| Crystal | System | Theory | Remark | Effective dielectric constant perpendicular to the film plane over a ±1 MV/cm field range | Induced out-of-plane polarisation at a field of 1 MV/cm [μC cm⁻²] | Energy-storage density W at 1 MV/cm normal to the film [J/cm³] |
|---|---|---|---|---|---|---|
| TiO2 anatase | (100) film at -0.5% biaxial strain, space group Imma, the ideal anatase cell's axes, single domain at 0 K and fixed strain | LDA | the same calculation in r2SCAN+rVV10 missed its lab check | 56.1 | 4.88 | 2.42 |